formula	case	method	remark	transition-state energy relative to the separated reactants [eV]
mono-Cl-terminated Si(100)-(2×1) (one Cl bonded to each dimer atom)	etch step (*Si)SiCl3 + Cl(g) → *Si• + SiCl4(g) (Cl• breaking the last Si-Si back bond; once the site has reacted with 2 Cl2), cell area 1.18 nm²	rev-vdW-DF2//r²SCAN+rVV10	r2SCAN+rVV10 missed its lab check on barriers; includes the strain of a crowded layer; semilocal DFT tends to lower or remove radicals' barriers; without the halogen atom's spin-orbit coupling	-0.14